## Bi2NiLa [P4/nmm]
MS2 results
remark: doubtful: it includes the strain energy of another functional's geometry
ΔE_f: -0.6 eV atom⁻¹

## Rb2TeAt6 [I4/m]
PET-MAD-S 1.6 (machine-learned potential) results
ΔE_f: -1.0 eV atom⁻¹

## AlB4Sb3P2 [Fmm2]
MACE-MPA-0 (machine-learned potential) results
remark: doubtful: it includes the strain energy of another functional's geometry
ΔE_f: 0.6 eV atom⁻¹

## In5N2Sb3 [Cm]
r²SCAN results
ΔE_f: 0.1 eV atom⁻¹